Compound; Space group; Case; Method; Remark; Result
Co2GeNi2Si; #99; -; PBEsol; -; "electronic DOS in a window of about ±0.2 eV centered on the Fermi energy 1.177 states/eV per atom; spin polarization around the Fermi energy -38.34 %; VRH shear modulus G 49.75 GPa; Hill Young's modulus E_H 138.0 GPa; elastic stiffness constant C11 231.3 GPa; elastic stiffness constant C12 200.5 GPa"
AlGa2Ir6Zn3; #71; -; PBEsol; -; "polycrystalline P-wave velocity 5.038 km s⁻¹; polycrystalline shear wave velocity 2.685 km s⁻¹; θ_D^el 375.6 K"
Au2BrI; #101; -; HSE06+D3(BJ); doubtful: it relaxed to a cell whose proportions differ from the given one's by over 8%; formation enthalpy -0.21 eV per atom
CrMoTa4Ti4; #2; biaxial ε_∥ = -2.4%, (001) plane; PBEsol; -; cell volume per atom 15.8 Å³/atom